DFT results

Fm-3m NaCl(110) on Pna21 MgGeN2(010) by r2SCAN+rVV10 with HSE06 band edges -> valence offset (film less substrate) -2.10 eV, conduction offset (film less substrate) 0.419 eV